Simulation summary

## thermal ALD of CuAl on Al/Cu-terminated η2-CuAl(001) (axes b < c < a) from [Cu(iPr-amd)]2, then Al(CH3)3, doses: 10 Pa for 2 s then 100 Pa for 10 s, with 5 s purges, iPr-amd: N,N'-diisopropylacetamidinate
a mean-field microkinetic model on RPBE//rev-vdW-DF2 (worse than guessing on published processes) results
remark: this model missed its lab check; growth from the precursor alone may be false; the precursor already loosens a ligand as it lands; the model has no sink for the precursor's carbon, so any that stays limits growth; saturation is unsure, as dense layers rebuild the surface; the cycles deposit an excess of the co-reactant's metal, with solid C favoured; the co-reactant alone keeps depositing its own metal
net Al atom uptake per ALD cycle at 400 °C: 28 atoms/nm²
net Cu atom uptake per ALD cycle at 400 °C: 0.0057 atoms/nm²

## thermal ALD of NiAl on Al-terminated NiAl(100) from NiCp(NO), then Al(CH3CH(CH2)CH3)3, doses: 10 Pa for 2 s then 100 Pa for 10 s, with 5 s purges
a mean-field microkinetic model on RPBE//rev-vdW-DF2 (worse than guessing on published processes) results
remark: this model missed its lab check; growth from the precursor alone may be false; the precursor already loosens a ligand as it lands; the model has no sink for the precursor's carbon, so any that stays limits growth; saturation is unsure, as dense layers rebuild the surface; no growth of NiAl, with solid AlN favoured; that may be false, as this functional puts deposition too far uphill
net Al atom uptake per ALD cycle at 100 °C: 0.00 atoms/nm²
net Ni atom uptake per ALD cycle at 100 °C: 0.00 atoms/nm²
net Al atom uptake per ALD cycle at 200 °C: 0.00 atoms/nm²
net Ni atom uptake per ALD cycle at 200 °C: 0.00 atoms/nm²
net Al atom uptake per ALD cycle at 300 °C: 0.00 atoms/nm²
net Ni atom uptake per ALD cycle at 300 °C: 0.00 atoms/nm²

## thermal ALD of CuAl2 on Al/Cu-terminated θ-CuAl2(101) from Cu(acac)2, then AlCl3, then H2, doses: 10 Pa for 2 s then 100 Pa for 10 s then 100 Pa for 10 s, with 5 s purges, acac: acetylacetonate
a mean-field microkinetic model on rev-vdW-DF2 (worse than guessing on published processes) results
remark: this model missed its lab check; growth from the precursor alone may be false; the precursor already loosens a ligand as it lands; the model has no sink for the precursor's carbon, so any that stays limits growth; some by-products' volatility is assumed; saturation is unsure, as dense layers rebuild the surface; no growth of CuAl2; that may be false, as this functional puts deposition too far uphill
net Al atom uptake per ALD cycle at 400 °C: 0.00 atoms/nm²
net Cu atom uptake per ALD cycle at 400 °C: 0.00 atoms/nm²

## thermal ALD of RuAl on Al/Ru-terminated RuAl(110) from Ru(CO)5, then AlH3(N(CH3)3), doses: 10 Pa for 2 s then 100 Pa for 10 s, with 5 s purges
a mean-field microkinetic model on r²SCAN+rVV10//rev-vdW-DF2 (worse than guessing on published processes) results
remark: this model missed its lab check; growth from the precursor alone may be false; the model has no sink for the precursor's carbon, so any that stays limits growth; the slab's lower magnetic state isn't used; unlimited, CVD-like growth from an endless supply of gas, off the film's composition, with solid C favoured; the co-reactant alone keeps depositing its own metal
net Al atom uptake per ALD cycle at 300 °C: 1.2e+07 atoms/nm²
net Ru atom uptake per ALD cycle at 300 °C: 580 atoms/nm²
net Al atom uptake per ALD cycle at 400 °C: 1.1e+07 atoms/nm²
net Ru atom uptake per ALD cycle at 400 °C: 41000 atoms/nm²

## Ta(CH3O)5/AlCl3/H2 thermal ALD of Al3Ta (dosed in that order) on Al-terminated Al3Ta(110), doses: 10 Pa for 2 s then 100 Pa for 10 s then 100 Pa for 10 s, with 5 s purges
a mean-field microkinetic model on rev-vdW-DF2 (worse than guessing on published processes) results
remark: this model missed its lab check; the model has no sink for the precursor's carbon, so any that stays limits growth; saturation is unsure, as dense layers rebuild the surface; no growth of Al3Ta, with solid TaC favoured; that may be false, as this functional puts deposition too far uphill
net Al atom uptake per ALD cycle at 200 °C: 0.00 atoms/nm²
net Ta atom uptake per ALD cycle at 200 °C: 0.0073 atoms/nm²